DFT results

Within DFT-r2SCAN, Al2SiO5 (Pmmn) is found to have a density of 3.64 g/cm³, an energy above competing phases of 31 meV/atom and a cohesive energy of 6.42 eV/atom. Experimentally, Al2SiO5 (β) has a density of 3.25 g/cm³.

ordered CuGa0.5Al0.5O2 (C2/m) was studied in DFT-r2SCAN, where its density equals 5.74 g/cm³, its energy above competing phases equals 8 meV/atom and its cohesive energy equals 5.09 eV/atom.

Ag3InO6 (C2/m) was studied in DFT-r2SCAN, where its density equals 6.81 g/cm³, its energy above competing phases equals 94 meV/atom and its cohesive energy equals 3.28 eV/atom.

Within DFT-r2SCAN, W2MnB2 (Immm) is found to have a density of 14.03 g/cm³, a cohesive energy of 6.68 eV/atom and a states at Fermi level of 0.458 per eV per atom.

Within DFT-r2SCAN, Ta3Al2 (Cmmm) is found to have a density of 11.72 g/cm³, an energy above competing phases of 35 meV/atom, a cohesive energy of 6.49 eV/atom and a states at Fermi level of 0.45 per eV per atom.

Within DFT-r2SCAN, ZnSi2C2 (R3m) is found to have a density of 3.92 g/cm³, a cohesive energy of 5.21 eV/atom and a states at Fermi level of 0.069 per eV per atom.

CsPbCu4Br7 (F-43m) was studied in r²SCAN+rVV10, where its density equals 5.10 g/cm³, its energy above competing phases equals 40 meV/atom and its cohesive energy equals 3.12 eV/atom.

Within DFT-r2SCAN, Li2YAlS4 (I-42m) is found to have a density of 2.86 g/cm³ and a cohesive energy of 4.51 eV/atom.

Within DFT-r2SCAN, MnAg3 (P4/mmm) is found to have a density of 9.30 g/cm³, an energy above competing phases of 38 meV/atom, a cohesive energy of 2.93 eV/atom and a states at Fermi level of 0.30 per eV per atom.

Within r²SCAN+rVV10, rock-salt ScSb (Fm-3m) is found to have a density of 5.50 g/cm³, an energy above competing phases of -199 meV/atom, a cohesive energy of 4.64 eV/atom and a states at Fermi level of 0.15 per eV per atom. As measured, ScSb (Fm-3m) has a cohesive energy of 774 kJ/mol (heats of formation).

Ca2FeNiH6 (Fm-3m) was studied in DFT-r2SCAN, where its density equals 3.91 g/cm³, its energy above competing phases equals 122 meV/atom and its cohesive energy equals 3.18 eV/atom.

Within DFT-r2SCAN, MgO2 (P-6m2) is found to have a density of 3.10 g/cm³, an energy above competing phases of 358 meV/atom and a cohesive energy of 4.10 eV/atom. Experimentally, MgO2 (Pa-3) has a density of 3.3 g/cm³ and a cohesive energy of 303.6 kcal/mol (single crystal, atomization enthalpy at 298.15 K).

Ti4NbN5 (C2/m) was studied in DFT-r2SCAN, where its density equals 6.05 g/cm³, its energy above competing phases equals 41 meV/atom, its cohesive energy equals 6.68 eV/atom and its states at Fermi level equals 0.41 per eV per atom.

Within r²SCAN+rVV10, copper aluminum ditelluride (P-4m2) is found to have a density of 5.31 g/cm³, an energy above competing phases of 7 meV/atom and a cohesive energy of 3.60 eV/atom. When CuAlTe2 (chalcopyrite, I-42d) is measured, the density is 5.5 g/cm³.

Na2SrCu3Sb3 (P63/mcm) was studied in r²SCAN+rVV10, where its density equals 5.13 g/cm³, its energy above competing phases equals 83 meV/atom, its cohesive energy equals 3.17 eV/atom and its states at Fermi level equals 0.58 per eV per atom.

TiNb3Te3I5 (Cm) was studied in r²SCAN+rVV10, where its density equals 6.36 g/cm³, its energy above competing phases equals 47 meV/atom and its cohesive energy equals 4.01 eV/atom.

LuTe2S (Cmcm) was studied in r²SCAN+rVV10, where its density equals 7.37 g/cm³, its cohesive energy equals 4.30 eV/atom and its states at Fermi level equals 0.149 per eV per atom.

ordered CdSb0.5As0.5 (P212121) was studied in r²SCAN+rVV10, where its density equals 6.70 g/cm³, its energy above competing phases equals 16 meV/atom and its cohesive energy equals 2.23 eV/atom.

Within DFT-PBEsol, Ge2AsSe (R-3m) is found to have a density of 6.20 g/cm³, an energy above competing phases of 76 meV/atom and a states at Fermi level of 0.54 per eV per atom.

Tl2SrSb4Si4O20 (Pc) was studied in r²SCAN+rVV10, where its density equals 5.32 g/cm³ and its energy above competing phases equals 36 meV/atom.

LiBe2AlS4 (I-4) was studied in DFT-r2SCAN, where its density equals 2.24 g/cm³ and its cohesive energy equals 4.37 eV/atom.

Within r²SCAN+rVV10, MgBe3Se4 (I-42m) is found to have a density of 3.99 g/cm³, an energy above competing phases of 59 meV/atom and a cohesive energy of 4.05 eV/atom.

Within DFT-r2SCAN, NaTaS2 (P63/mmc) is found to have a density of 6.30 g/cm³, an energy above competing phases of -35 meV/atom and a cohesive energy of 5.11 eV/atom.

Within DFT-r2SCAN, rubidium copper trifluoride (I4/mcm) is found to have a density of 4.81 g/cm³, an energy above competing phases of -47 meV/atom and a cohesive energy of 3.84 eV/atom.